## Mg₂Ag₃ intermetallic (Fdd2, #43)
r2SCAN results
remark: metallic, and in good metals electrons carry most of the heat
bulk-to-shear modulus ratio: 2.45
longitudinal sound velocity: 4.10 km s⁻¹
vt: 2.11 km s⁻¹
average sound speed v_avg: 2.36 km s⁻¹
Debye temperature: 269 K
lower limit of lattice thermal conductivity: 0.68 W m-1 K-1